Calculated properties

Formula; Space group; System; Theory; Remark; Result
NiAl (nickel monoaluminide); Pm3̄m; free-standing (110) slab, 1.82 nm thick,, 9-atomic-layer-thick film; DFT-r2SCAN; -; "relaxed interlayer spacing d_1,2 (layers numbered from the top) 2.016 angstrom; relaxed interlayer spacing d_2,3 (layers numbered from the top) 2.015 angstrom; relaxed interlayer spacing d_3,4 (layers numbered from the top) 2.030 angstrom"
wurtzite Al0.83Sc0.17N with Gd on 4.17% of the cation sites; -; stress-free, one quasi-random Al38Sc8Gd2N48 cell, lowest unconstrained path found for polarization reversal in 48 formula units; DFT (LDA); not checked against measurements; ferroelectric switching energy barrier 74.0 meV per formula unit
SiF₂CH₃ on the Si-terminated PtSi(011) surface (axes b < a < c); -; -; rev-vdW-DF2; this method missed its lab check; E_form using CH₄, SiH₄, HF and H₂ gases as references -3.30 eV
the reaction CCHCHC(C)CHC* → CCHCHCCHC* + C* on Ru(0001); -; -; rev-vdW-DF2; -; "C–C distance at the transition state (breaking bond) 2.16 angstrom; magnitude of the imaginary frequency at the transition state in the rigid-slab approximation 144 cm⁻¹; net charge on the adsorbate at the saddle point (Bader partitioning) -1.55 e; ZPE correction to Ea,fwd -0.04 eV"